Simulation summary

InAlS2 (C2/c)
functional: SCAN
remark: doubtful: it includes the strain energy of another functional's geometry
formation energy: -0.99 eV/atom

orthorhombic Y-Sc-Pd-Pt compound YScPdPt (Amm2)
functional: r2SCAN+SOC
formation energy: -1.10 eV/atom

monoclinic GaInB₃As₅ (Cm)
functional: r2SCAN+D3(BJ)-ATM
formation energy: -0.02 eV/atom

orthorhombic Hf-Cu-Ga-Al compound HfCuGaAl (Pmmm)
functional: PET-MAD-S 1.6 (machine-learned potential)
formation energy: -0.39 eV/atom